Crystal  Symmetry  System  Functional  Remark  Result
CdZnTe$_{2}$  Pmm2  (001) in-plane biaxial strain of +2%, no out-of-plane cell relaxation  DFT-PBEsol  -  frequency of the lowest Γ-point optical mode (negative values denote imaginary frequencies) 29.35 cm⁻¹
Ba$_{2}$SrAl$_{2}$AsP$_{3}$  Cm  -  DFT-r2SCAN  doubtful  m$_{h}$* (harmonic average over directions) 0.436 m_e
SrRh$_{2}$P$_{2}$  P3$_{2}$21  -  PBEsol+DMFT  -  largest lasting magnetic moment of any d shell in the paramagnetic regime 0.000 μ_B; maximum equal-time d-shell moment 1.164 μ_B
SrIr3B2  P6/mmm  -  DFT-HSE06  -  average DOS within approximately ±0.2 eV of the Fermi level 0.124 states/eV per atom; Hill shear modulus 148.4 GPa; E$_{Hill}$ 369.4 GPa; second-order elastic constant C$_{11}$ 435.0 GPa; second-order elastic constant C$_{12}$ 149.3 GPa; second-order elastic constant C$_{13}$ 121.9 GPa
V$_{2}$WB$_{6}$  R-3m  -  DFT-PBEsol  without LO-TO splitting  highest-frequency Γ mode without LO–TO splitting 929 cm⁻¹
TiCu$_{3}$  Pm-3m  -  optB88-vdW  -  second-order elastic constant C$_{12}$ 119.8 GPa; second-order elastic constant C$_{44}$ 51.33 GPa; maximum local spin moment 0.744 μ_B; Poisson's ratio (Voigt–Reuss–Hill average) 0.408
NiZnGa  Amm2  -  PBEsol+DMFT  -  largest lasting magnetic moment of any d shell in the paramagnetic regime 0.041 μ_B; maximum equal-time d-shell moment 0.945 μ_B; mass enhancement factor 1.139
ZrZnSn$_{2}$  P4/mmm  -  DFT-PBEsol  without LO-TO splitting  highest-frequency Γ mode without LO–TO splitting 186 cm⁻¹